Calculated properties

Compound & Case & Method & Remark & Ga 2p3/2 CLS relative to the substrate component [eV] \\
\hline
clean (010) surface of β-Ga2O3 & surface Ga atom (bonded to 3 O, and to Cl of the adsorbate; 0.1 Å below the adsorbate-free surface's top heavy atom; one of 2 alike) beside the adsorbed product of the step MoO2Cl2 → MoO2Cl* + Cl*, adsorbed at an areal density of 0.73/nm² & PBEsol ΔSCF on r2SCAN+rVV10 geometries & its lab check passed, but had no case like this; the surface is metastable, as it has a lower form; the product may have lower forms & 0.65 \\
amorphous InGaZnO4 with 6.9 OH groups/nm² & surface Ga atom (bonded to 4 O, and to Cl of the adsorbate; 1.0 Å below the adsorbate-free surface's top heavy atom) beside the adsorbed product of the step O-H* + TiCl4 → O-TiCl3* + HCl, adsorbed at an areal density of 0.86/nm² & HSE06 ΔSCF on r2SCAN+rVV10 geometries & its lab check passed, but had no case like this; one small patch, and a learned potential made the glass; the surface is metastable, as it has a lower form; the product may have lower forms & 0.62 \\